DFT results

| Crystal | System | Method | Remark | ΔE_ads relative to the clean surface (positive = weaker adsorption) [eV] |
|---|---|---|---|---|
| NH2NH on the (10-15) face of ruthenium precovered by N,N′-dimethylacetamidinate at 2.4 per nm² | 1.69 nm² cell, Me-amd: N,N'-dimethylacetamidinate | rev-vdW-DF2 | this method missed its lab check on clean surfaces; the clean surface was searched harder than the layer; the clean surface's cell may differ in width | 0.77 |
| adsorbed MoCl5 on Mo(321) with preadsorbed B at 16.2 atoms/nm² | 1.11 nm² cell | rev-vdW-DF2 | this method missed its lab check on clean surfaces; it may split as it lands; an adsorbed state may be short-lived; the search may have missed a lower arrangement of the layer; the clean surface was searched harder than the layer | 2.79 |
| CH3OH on Rh(211) in the presence of preadsorbed acac (1.7 ligands/nm²) | 1.78 nm² cell, acac: acetylacetonate | rev-vdW-DF2 | this method missed its lab check on clean surfaces; the clean surface's cell may differ in width | -0.25 |